Calculations on a 2D sheet of B2S2Te (P-3m1) (3-layer) with PBE+D3(BJ) yield a mean distance to the closest neighbouring atom of 2.044 Å, a geometric thickness (center to center of the outermost atoms) of 25.57 Å and a mean layer spacing of 9.544 Å.
Calculations on a (001)-oriented B1 scandium nitride surface (11.2 Å thin film) with PBEsol yield a mean distance to the closest neighbouring atom of 2.186 Å, a film thickness measured between the outermost atomic centers of 8.834 Å and a shortest interatomic distance of 2.164 Å.
Calculations on a 2D sheet of GaInSSe (P-3m1) (3-layer) with PBE+D3(BJ) yield a mean distance to the closest neighbouring atom of 2.513 Å, a geometric thickness (center to center of the outermost atoms) of 21.18 Å and a mean layer spacing of 8.068 Å.
Calculations on a (100)-oriented ordered W0.5Mo0.5Si2 surface (C2/m) (11.8 Å thin film) with PBE yield a mean distance to the closest neighbouring atom of 2.566 Å, a film thickness measured between the outermost atomic centers of 10.31 Å and a shortest interatomic distance of 2.528 Å.
With PBE, we obtain for a (100)-oriented AlCuNi surface (Imm2) (6.8 Å thin film) a mean distance to the closest neighbouring atom of 2.472 Å, a film thickness measured between the outermost atomic centers of 5.530 Å and a shortest interatomic distance of 2.426 Å.
With PBEsol, we obtain for a (101)-oriented ThCr2Si2-type Co2SrP2 surface (I4/mmm) (10.6 Å thin film) a mean distance to the closest neighbouring atom of 2.338 Å, a film thickness measured between the outermost atomic centers of 9.617 Å and a shortest interatomic distance of 2.098 Å.
Calculations on a (010)-oriented ordered Hf0.5Ti0.5O2 surface (P2_1/m) (5.5 Å thin film) with PBE yield a mean distance to the closest neighbouring atom of 1.869 Å, a film thickness measured between the outermost atomic centers of 4.825 Å and a shortest interatomic distance of 1.791 Å.
With PBE, we obtain for a (010)-oriented Al2BaSi2 surface (Pnma) (4.3 Å thin film) a mean distance to the closest neighbouring atom of 2.598 Å, a film thickness measured between the outermost atomic centers of 2.577 Å and a shortest interatomic distance of 2.442 Å.
With rev-vdW-DF2, we obtain for a 2D sheet of CrAgP2Se6 (C2) (2-layer) a mean distance to the closest neighbouring atom of 2.326 Å, a geometric thickness (center to center of the outermost atoms) of 10.09 Å and a mean layer spacing of 6.690 Å.
Calculations on a (010)-oriented AlPd2 surface (Pnma) (6.2 Å thin film) with PBE yield a mean distance to the closest neighbouring atom of 2.537 Å, a film thickness measured between the outermost atomic centers of 4.077 Å and a shortest interatomic distance of 2.507 Å.
With PBE, we obtain for a (11-20)-oriented NbTaAsP surface (P3m1) (5.1 Å thin film) a mean distance to the closest neighbouring atom of 2.539 Å, a film thickness measured between the outermost atomic centers of 4.124 Å and a shortest interatomic distance of 2.489 Å.
Calculations on a (001)-cut slab of copper (Cu) (approximately 11 Å thick, with Pd on the outermost Cu sites) with PBE yield a mean distance to the closest neighbouring atom of 2.568 Å, a geometric thickness (center to center of the outermost atoms) of 9.308 Å and a first-neighbor distance from a substitutional site to the film's host atoms of 2.665 Å.
With PBEsol, we obtain for a (11-20)-oriented GaIn2As3 surface (P3m1) (4.2 Å thin film) a mean distance to the closest neighbouring atom of 2.497 Å, a film thickness measured between the outermost atomic centers of 2.804 Å and a shortest interatomic distance of 2.398 Å.
Calculations on a (110)-oriented B2 AuMg surface (11.5 Å thin film) with PBEsol yield a mean distance to the closest neighbouring atom of 2.796 Å, a film thickness measured between the outermost atomic centers of 9.347 Å and a shortest interatomic distance of 2.756 Å.
With PBE, we obtain for a (11-20)-oriented Al3Ga2P4As surface (R3m) (5.9 Å thin film) a mean distance to the closest neighbouring atom of 2.369 Å, a film thickness measured between the outermost atomic centers of 4.604 Å and a shortest interatomic distance of 2.330 Å.
Calculations on a 2D sheet of ordered W0.5Mo0.5O3 (Pmn2_1) (2-layer) with rev-vdW-DF2 yield a mean distance to the closest neighbouring atom of 1.787 Å, a geometric thickness (center to center of the outermost atoms) of 13.53 Å and a mean layer spacing of 7.205 Å.
With PBEsol, we obtain for the (001) surface of HfGeO4 (P2/c) (9.9 Å film) a mean distance to the closest neighbouring atom of 1.918 Å, a film thickness measured between the outermost atomic centers of 8.257 Å and a shortest interatomic distance of 1.864 Å.
Calculations on a (11-20)-oriented Al2Co surface (P-3m1) (6.9 Å thin film) with PBEsol yield a mean distance to the closest neighbouring atom of 2.384 Å, a film thickness measured between the outermost atomic centers of 5.611 Å and a shortest interatomic distance of 2.337 Å.
With PBE, we obtain for a (001)-oriented rock-salt yttrium bismuthide surface (Fm-3m) (12.7 Å thin film) a mean distance to the closest neighbouring atom of 3.122 Å, a film thickness measured between the outermost atomic centers of 9.838 Å and a shortest interatomic distance of 3.070 Å.
Calculations on the (010) surface of MgZn3O4 (Amm2) (11.9 Å film) with PBE yield a mean distance to the closest neighbouring atom of 1.932 Å, a film thickness measured between the outermost atomic centers of 10.89 Å and a shortest interatomic distance of 1.868 Å.
With PBEsol, we obtain for a (100)-oriented Al3As2Sb surface (Imm2) (4.1 Å thin film) a mean distance to the closest neighbouring atom of 2.444 Å, a film thickness measured between the outermost atomic centers of 3.002 Å and a shortest interatomic distance of 2.400 Å.
With PBE, we obtain for a (110)-oriented Mo4Ti surface (I4/m) (15.0 Å thin film) a mean distance to the closest neighbouring atom of 2.648 Å, a film thickness measured between the outermost atomic centers of 13.65 Å and a shortest interatomic distance of 2.479 Å.
Calculations on the (001) surface of AgCu6 (C2/m) (11.5 Å film) with r2SCAN yield a mean distance to the closest neighbouring atom of 2.496 Å, a film thickness measured between the outermost atomic centers of 10.53 Å and a shortest interatomic distance of 2.455 Å.
With PBE+D3(BJ), we obtain for a sheet of HfZrS4 (C2/m) (1 layer) a mean distance to the closest neighbouring atom of 2.546 Å, a geometric thickness (center to center of the outermost atoms) of 2.932 Å, a lattice parameter a of 3.632 Å and a unit-cell edge length b of 12.56 Å.
With PBEsol, we obtain for a (100)-oriented SnPbTl2Te4 surface (C2/m) (7.4 Å thin film) a mean distance to the closest neighbouring atom of 3.039 Å, a film thickness measured between the outermost atomic centers of 6.526 Å and a shortest interatomic distance of 2.948 Å.
Calculations on a (11-20)-oriented In2CO surface (P3m1) (7.4 Å thin film) with PBE yield a mean distance to the closest neighbouring atom of 2.158 Å, a film thickness measured between the outermost atomic centers of 6.117 Å and a shortest interatomic distance of 2.119 Å.
With PBEsol, we obtain for a (11-20) film of ZnSiCS (about 8 Å thick (on the ordered crystal's own axes), with Se for the outermost S) a mean distance to the closest neighbouring atom of 1.981 Å, a geometric thickness (center to center of the outermost atoms) of 8.080 Å and a first-neighbor distance from a substitutional site to the film's host atoms of 2.311 Å.
With PBE, we obtain for the (001) surface of C54 TiSi2 (Fddd) (8.6 Å film) a mean distance to the closest neighbouring atom of 2.508 Å, a film thickness measured between the outermost atomic centers of 6.426 Å and a shortest interatomic distance of 2.479 Å.
With PBEsol, we obtain for a (010)-oriented PdTiSi2 surface (Pmc2_1) (9.5 Å thin film) a mean distance to the closest neighbouring atom of 2.414 Å, a film thickness measured between the outermost atomic centers of 8.808 Å and a shortest interatomic distance of 2.345 Å.
With PBEsol, we obtain for a (100)-oriented ordered In0.8Ga0.2P surface (Imm2) (8.2 Å thin film) a mean distance to the closest neighbouring atom of 2.451 Å, a film thickness measured between the outermost atomic centers of 6.785 Å and a shortest interatomic distance of 2.322 Å.
With PBE, we obtain for a (11-20)-oriented B2NP surface (R3m) (10.2 Å thin film) a mean distance to the closest neighbouring atom of 1.644 Å, a film thickness measured between the outermost atomic centers of 9.560 Å and a shortest interatomic distance of 1.484 Å.
With PBEsol, we obtain for a (010)-oriented ordered Ga0.5Al0.5As surface (Cm) (4.0 Å thin film) a mean distance to the closest neighbouring atom of 2.406 Å, a film thickness measured between the outermost atomic centers of 2.540 Å and a shortest interatomic distance of 2.402 Å.